When CsCuF₃(101) surface (space group P4/mbm, no. 127) (6.7 Å thick film) is calculated with GGA-PBEsol (remark: doubtful), the ionization energy is 5.5 eV.